Within DFT-HSE06, CoGaO$_{6}$Sr (space group P$\bar{3}$1m) is found to have a largest on-site spin moment of 0.604 Bohr magnetons.
Within DFT-PBEsol, MnNi$_{3}$Pd$_{3}$Pt (space group P$\bar{4}$m2) (on the lattice of MnFe3PtNi3) (remark: doubtful) is found to have a net magnetic moment μ of 0.61 μB/atom.